First-principles data

We ran DFT-HSE06 on an O vacancy with added H near the interface of amorphous HfO2 on amorphous InGa3Zn2O8 (5.8 Å into the amorphous HfO2 from interface 1) (remark: one site in one model; shallow levels aren't counted; the passivant doesn't stay bonded at the defect) and found that its most stable charge state over the full EF range of the a-InGa3Zn2O8 bandgap is 3 e.